Compound  Symmetry  Case  Theory  Result
wurtzite GaN  P63mc  Au on Ga's site  the study of a defect (r2SCAN, against HSE06's band edges)  defect formation energy at mid-gap under the most favorable growth conditions 6.39 eV
Cd1 S4 Zn3  P-43m  N_i center  the study of a defect (r2SCAN, against HSE06's band edges)  defect formation energy at mid-gap under the most favorable growth conditions 4.43 eV; interstitial formation energy at mid-gap (elemental reference) 3.40 eV
Ca1 Cu2 S2  P-3m1  Vac_Cu center  the study of a defect (r2SCAN, against HSE06's band edges)  defect formation energy at mid-gap under the most favorable growth conditions -0.35 eV
Ge1 Hf3 O8  I-42m  Li_i center  the study of a defect (r2SCAN, against HSE06's band edges)  defect formation energy at mid-gap under the most favorable growth conditions 1.62 eV; formation energy of interstitial Li at mid-gap, referenced to elemental Li -0.59 eV